wurtzite Al0.75Sc0.25N doped with 12.5% Lu on the cation sites, no applied stress, one quasirandom Al30Sc12Lu6N48 supercell, single-domain homogeneous reversal by way of the h-BN-type structure / r2SCAN+rVV10 / volume per cation at the transition state 22.75 Å³ / c/a ratio at the transition state 1.276 / computed E_gap (at the transition state) 1.97 eV
layered hexagonal (held flat) GaN with Be on 18.8% of the cation sites and compensating vacancies on 6.25% of the N sites, stress-free, one quasi-random Ga39Be9N45 cell / r2SCAN+rVV10 / volume/cation 21.10 Å³ / c/a axial ratio 1.389
antipolar orthorhombic (Pbca) Hf0.5Zr0.5O2, clamped to the polar phase's (111) plane at +1% biaxial strain, in its own lowest orientation, one quasi-random Hf16Zr16O64 cell / r2SCAN+rVV10 / volume/cation 33.74 Å³ / half the trace of the in-plane stress tensor (tensile positive) 4.9 GPa
zinc blende Al0.75Sc0.25N co-doped with 8.33% Zn and 8.33% Si on the cation sites, zero stress, one Al28Sc12Si4Zn4N48 special quasirandom structure (SQS) / r2SCAN+rVV10 / volume/cation 22.61 Å³
polar orthorhombic (Pca21) Hf0.5Zr0.5O2 with Gd on 6.25% of the cation sites and compensating vacancies on 1.56% of the O sites, (001) film at 0% biaxial strain, one quasi-random Hf15Zr15Gd2O63 cell, lowest unconstrained path found for polarization reversal in 32 formula units / r2SCAN+rVV10 (remark: 4f levels left out) / volume per cation at the transition state 34.04 Å³ / computed E_gap (at the transition state) 4.11 eV
In-doped polar orthorhombic ZrO2 (Pca2₁) with In on 12.5% of cation sites and charge-compensating vacancies on 3.12% of O sites, zero stress, one Zr28In4O62 special quasirandom structure (SQS) / r2SCAN+rVV10 / volume/cation 34.15 Å³ / mean polar displacement of the anions from their fluorite sites 0.242 angstrom
HfO2:(La,Nb) in the polar Pca2₁ phase, on 12.5% and 12.5% of cation sites respectively, zero stress, one Hf24La4Nb4O64 special quasirandom structure (SQS) / r2SCAN+rVV10 / volume/cation 34.45 Å³ / mean polar displacement of the anions from their fluorite sites 0.276 angstrom
antipolar orthorhombic (Pbca) ZrO2 with Ba on 3.12% of the cation sites and compensating vacancies on 1.56% of the O sites, clamped to the polar phase's (001) plane at +1% biaxial strain, in its own lowest orientation, one quasi-random Zr31BaO63 cell / r2SCAN+rVV10 / volume/cation 34.22 Å³ / half the trace of the in-plane stress tensor (tensile positive) 2.1 GPa
calcium- and tantalum-codoped wurtzite AlN, with 4.17% and 2.08% of cation sites occupied, respectively, no applied stress, one quasirandom Al45Ca2TaN48 supercell, single-domain homogeneous reversal by way of the h-BN-type structure / r2SCAN+rVV10 / volume per cation at the transition state 20.22 Å³ / c/a ratio at the transition state 1.296 / computed E_gap (at the transition state) 2.46 eV
wurtzite Al0.67Sc0.33N:O with 12.5% anion-site substitution and 4.17% of cation sites vacant for charge compensation, no applied stress, one quasirandom Al30Sc16N42O6 supercell, single-domain homogeneous reversal by way of the h-BN-type structure / r2SCAN+rVV10 / volume per cation at the transition state 21.97 Å³ / c/a ratio at the transition state 1.291 / computed E_gap (at the transition state) 2.42 eV
wurtzite ZnO doped with 33.3% Cd on the cation sites, stress-free, single Zn32Cd16O48 special quasirandom structure, lowest-barrier path found without constraints for polarization reversal in 48 formula units / r2SCAN+rVV10 / volume per cation at the transition state 26.32 Å³ / c/a ratio at the transition state 1.562 / computed E_gap (at the transition state) 0.68 eV
t-phase ZrO2 (P42/nmc) with 6.25% In (cation-site basis) and 1.56% compensating O vacancies (O-site basis), zero stress, one Zr30In2O63 special quasirandom structure (SQS) / r2SCAN+rVV10 / volume/cation 33.61 Å³
wurtzite AlN with Zn on 4.17% of the cation sites and V on 2.08% of the cation sites, stress-free, one quasi-random Al45Zn2VN48 cell, lowest unconstrained path found for polarization reversal in 48 formula units / r2SCAN+rVV10 / volume per cation at the transition state 21.32 Å³ / c/a ratio at the transition state 1.618 / computed E_gap (at the transition state) 1.53 eV
wurtzite AlN with Zn on 25% of the cation sites and Ta on 12.5% of the cation sites, stress-free, one quasi-random Al30Zn12Ta6N48 cell / r2SCAN+rVV10 / volume/cation 22.33 Å³ / c/a axial ratio 1.593 / average internal structural parameter u 0.3824
wurtzite AlN with Si on 4.17% of the cation sites and C on 4.17% of the anion sites, stress-free, one quasi-random Al46Si2C2N46 cell / r2SCAN+rVV10 / volume/cation 20.75 Å³ / c/a axial ratio 1.603 / average internal structural parameter u 0.3817
antipolar orthorhombic Pbca ZrO2 with cation fractions of 6.25% lutetium and 6.25% niobium, zero stress, one Zr28Lu2Nb2O64 special quasirandom structure (SQS) / r2SCAN+rVV10 / volume/cation 33.62 Å³
Mg-doped polar orthorhombic Hf0.5Zr0.5O2 (Pca2₁) with Mg on 3.12% of cation sites and charge-compensating vacancies on 1.56% of O sites, (001) film biaxially strained by 0%, one Zr16Hf15MgO63 SQS, P reversal in 32 f.u., lowest path found, path unconstrained / r2SCAN+rVV10 / volume per cation at the transition state 33.52 Å³ / computed E_gap (at the transition state) 4.45 eV
polar orthorhombic (Pca21) Hf0.5Zr0.5O2 with V on 6.25% of the cation sites and N on 3.12% of the anion sites, stress-free, one quasi-random Hf15Zr15V2O62N2 cell, uniform polarization reversal with oxygen crossing the cation planes, through Pbcm / r2SCAN+rVV10 / volume per cation at the transition state 32.47 Å³ / computed E_gap (at the transition state) 2.51 eV
Al0.67Sc0.33N with 6.25% cation-site Ge doping compensated by 2.08% cation-site vacancies in the layered-hexagonal (h-BN-type) phase, layers held planar, zero stress, one Al28Sc16Ge3N48 special quasirandom structure (SQS) / r2SCAN+rVV10 / volume/cation 21.97 Å³ / c/a axial ratio 1.250
HfO2 with the monoclinic P21/c structure, Sc acceptors on 6.25% of the cation sublattice, O-site vacancies (1.56%) providing charge compensation, εxx = εyy = +3% referred to the polar phase's (111) plane, this phase's own lowest-energy orientation, one SQS realization, Hf30Sc2O63 / r2SCAN+rVV10 / volume/cation 33.60 Å³ / half the trace of the in-plane stress tensor (tensile positive) 0.2 GPa
tetragonal (P42/nmc) Hf0.25Zr0.75O2 with uncompensated O vacancies on 4.69% of the O sites, zero stress, one Zr24Hf8O61 special quasirandom structure (SQS) / r2SCAN+rVV10 / volume/cation 33.22 Å³
polar orthorhombic (Pca21) Hf0.5Zr0.5O2 with Al on 12.5% of the cation sites and compensating vacancies on 3.12% of the O sites, (111) film at 0% biaxial strain, one quasi-random Hf14Zr14Al4O62 cell / r2SCAN+rVV10 (remark: the polar phase is strongly distorted; a more distorted form of the stress-free polar phase is lower) / volume/cation 32.84 Å³ / mean polar displacement of the anions from their fluorite sites 0.193 angstrom / half the trace of the in-plane stress tensor (tensile positive) -0.3 GPa
wurtzite AlN with In on 33.3% of the cation sites, (0001) film at +1% biaxial strain, one quasi-random Al32In16N48 cell / r2SCAN+rVV10 / volume/cation 24.10 Å³ / c/a axial ratio 1.586 / average internal structural parameter u 0.3828 / half the trace of the in-plane stress tensor (tensile positive) 3.8 GPa
Ga,Sc-codoped polar orthorhombic (Pca2_1) ZrO2 with Ga on 3.12% and Sc on 3.12% of the cation sites and compensating vacancies on 1.56% of the O sites, zero external stress, single Zr30GaScO63 SQS cell, concerted ferroelectric switching by O migration across the cation layers via Pbcm / r2SCAN+rVV10 / volume per cation at the transition state 32.97 Å³ / computed E_gap (at the transition state) 3.85 eV